Calculated properties

non-crystalline Ga-Zn oxide of metal composition Ga:Zn = 1:5, Ga atom (bonded to 4 O; 2.92 Å from the defect) at interstitial H (charge -1; as H on metal; nearest metals Zn at 1.6 Å, Zn at 1.8 Å, Zn at 2.6 Å, Ga at 2.9 Å and Zn at 3.2 Å) by r2SCAN (remark: such values missed their lab check; a learned potential made the glass; usually not the lowest form at this charge) => ⁷¹Ga QCC (C_Q) -17.2 MHz, asymmetry parameter η of the electric field gradient tensor 0.87
splitting of molecularly adsorbed O2 into 2 O adatoms on Al/Rh-terminated RhAl(110) by r2SCAN+rVV10//rev-vdW-DF2 (remark: the same calculation in rev-vdW-DF2 missed its lab check; it probably has a faster way to split) => forward barrier E_a,fwd, referenced to the adsorbed reactant 0.05 eV, apparent activation energy relative to the gas-phase reactant -1.29 eV